Calculated properties

In2AuSb3 (P-3m1) by SCAN -> density of states within about 0.2 eV of the Fermi level 0.518 states/eV per atom